First-principles data

InAl$_{3}$B$_{2}$As$_{6}$ (P1, triclinic), Hg$_{\mathrm{B}}$ (site 1 of 2), 1 in every 4 substituted by r2SCAN+D3(BJ)-ATM => calculated widest gap near the Fermi level 0.387 eV, calculated gap between filled and empty levels 0.000 eV
TiMo$_{2}$S$_{3}$Se$_{3}$ (Cm, monoclinic), Bi$_{\mathrm{S}}$ (next to 1 Mo and 2 Ti), 1 in every 9 substituted by HSE06+D3(BJ) => calculated widest gap near the Fermi level 0.659 eV
Sr$_{2}$TeBr$_{2}$ (P$\bar{3}$m1, trigonal) by DD-r2SCANH => calculated widest gap near the Fermi level 4.565 eV, calculated gap between filled and empty levels 4.565 eV
GaAl$_{5}$P$_{3}$Sb$_{3}$ (Pm, monoclinic), In$_{\mathrm{Al}}$ (site 4 of 5), 1 in every 20 substituted by DFT-HSE06 => calculated widest gap near the Fermi level 1.097 eV, calculated gap between filled and empty levels 1.097 eV